compound  symmetry  case  method  remark  result
hexagonal V2W (10-10)  P6_3/mmc  12.7 Å thick film  OFR2  -  DOS within ~0.2 eV of EF 0.900 states/eV per atom
CaAlSi  I41md  -  MVS  -  DOS within ~0.2 eV of EF 0.304 states/eV per atom
rhombohedral Y3C  R-3m  -  rMS-RPBEl  -  DOS within ~0.2 eV of EF 1.148 states/eV per atom; average electron speed at the Fermi level 1.758 10⁵ m/s
orthorhombic Ta3W2Mo3 (010)  Immm  6.7 Å thick film  HSE06  -  DOS within ~0.2 eV of EF 0.683 states/eV per atom
tetragonal Ta5WRu4 (101)  P4/mmm  9.4 Å thick film  PBEsol  -  DOS within ~0.2 eV of EF 0.769 states/eV per atom
tetragonal FeRhPd (110)  P4/nmm  7.6 Å thick film  HSE06  -  DOS within ~0.2 eV of EF 0.415 states/eV per atom; spin polarization around the Fermi energy -43.72 %; maximum local spin moment 3.674 Bohr magnetons
Mg5Pt2  C2/c  (001) surface, 7.5 Å film  r²SCAN  -  DOS within ~0.2 eV of EF 0.386 states/eV per atom
TiNbCN  C2/m  (001) surface, 15.5 Å film  r²SCAN  -  DOS within ~0.2 eV of EF 0.367 states/eV per atom
trigonal CrV2MoN4  P3m1  -  LDA  -  DOS within ~0.2 eV of EF 0.441 states/eV per atom
SrCuSn2  -  thin (001)-oriented layer, around 9 Å in thickness  HSE06  -  DOS within ~0.2 eV of EF 0.368 states/eV per atom
monoclinic La3PtCu (010)  C2/m  8.1 Å thick film  r²SCAN  -  DOS within ~0.2 eV of EF 0.945 states/eV per atom
Ta2AlC MAX phase  P63/mmc  (11-20) surface, 7.7 Å film  r2SCAN+SOC  -  DOS within ~0.2 eV of EF 0.563 states/eV per atom
orthorhombic Ti3MoRh (001)  Cmcm  8.8 Å thick film  PBEsol  -  DOS within ~0.2 eV of EF 0.916 states/eV per atom
Hf2TaS5Te  Cm  sheet, 1 layer  rVV10  -  DOS within ~0.2 eV of EF 0.379 states/eV per atom
monoclinic Y6CSe5 (010)  C2/m  17.8 Å thick film  PBEsol  -  DOS within ~0.2 eV of EF 0.523 states/eV per atom
cubic TiFeCoSn (110)  F-43m  8.5 Å thick film  r²SCAN  doubtful  DOS within ~0.2 eV of EF 0.584 states/eV per atom; spin polarization around the Fermi energy -3.62 %; maximum local spin moment 2.931 Bohr magnetons
hexagonal Y6RuSb2  P-62m  -  r²SCAN  -  DOS within ~0.2 eV of EF 0.994 states/eV per atom
orthorhombic TiPt5 (100)  Cmmm  5.8 Å thick film  PBEsol  -  DOS within ~0.2 eV of EF 0.747 states/eV per atom
ZrTa2Ir2Ga2  R-3m  (10-11) surface, 11.1 Å film  r2SCAN+SOC  -  DOS within ~0.2 eV of EF 0.652 states/eV per atom
Zr3PtNi2Zn3  P-62m  (10-10) surface, 18.0 Å film  HISS  -  DOS within ~0.2 eV of EF 0.542 states/eV per atom
rhombohedral Au3AgZn4  R-3m  -  r²SCAN  -  DOS within ~0.2 eV of EF 0.230 states/eV per atom
tetragonal MnPt2Al (110)  P4/mmm  16.1 Å thick film  HSE06  not the ground state  DOS within ~0.2 eV of EF 0.273 states/eV per atom; spin polarization around the Fermi energy -9.29 %; maximum local spin moment 4.548 Bohr magnetons
Zr2TiN2  C2/m  (010) surface, 6.9 Å film  r2SCAN+SOC  -  DOS within ~0.2 eV of EF 0.503 states/eV per atom
tetragonal CaRhSi  P4/nmm  -  TM  -  DOS within ~0.2 eV of EF 0.480 states/eV per atom